Simulation summary

With rev-vdW-DF2, we obtain for ReHfTe4 [P3m1] a density of states within about 0.2 eV of the Fermi level of 0.599 states/eV per atom, a spin polarisation near the Fermi level of 45.22 % and a largest spin moment on one atom of 0.949 μB.